A two-dimensional crystal of InCrS3 was studied in LDA+U, where its largest spin moment on one atom equals 3.087 μB.